Task: estimate the BLYP result for the lanthanum zinc silicide LaZnSi (P63/mmc).
Answer: density of states N(E) averaged over approximately E_F ± 0.2 eV 0.726 states/eV per atom

Task: estimate the r2SCAN meta-GGA result for intermetallic VPt8 (I4/mmm).
Answer: cell volume per atom 15.0 A^3/atom

Task: estimate the DD-r2SCANH result for SrCu2GeS4 (P3221).
Answer: calculated widest DOS gap near the Fermi level E_F 2.553 eV and calculated HOMO-LUMO energy gap ΔE_HL 2.553 eV
Experimentally, SrCu2GeS4 (trigonal) has a band gap of 2.8 eV.

Q: What does DFT (PBEsol) give for the rhenium molybdenum boride ReMoB4 (Cm)?
A: The calculated energy band gap is 0.00 eV.

Task: estimate the HISS result for a (010)-oriented surface of lithium iron aluminum oxide LiFeAl2O6 (C2/m) (4.2-Å-thick slab) (remark: not the ground state).
Answer: magnetic moment per atom 0.30 Bohr magnetons per atom

Task: estimate the r2SCAN meta-GGA result for the lithium barium niobium oxide LiBa5Nb4O15 (R-3m).
Answer: density of states N(E) averaged over approximately E_F ± 0.4 eV 0.150 states/eV per atom

Task: estimate the revTPSS result for Vac_Mn (q = 0) in hafnium manganese oxide HfMnO4 (P2/c) (simulation box of 24 atoms) (remark: not the ground state; doubtful).
Answer: cell spin magnetic moment 5 μ_B and maximum site-projected spin moment 2.479 μ_B

Task: estimate the HSE06 hybrid DFT result for a vanadium dopant on a Ta site in tantalum niobium aluminum boride TaNb2AlB8 (P6/mmm) (1 out of 4).
Answer: ΔE_sub -0.09 eV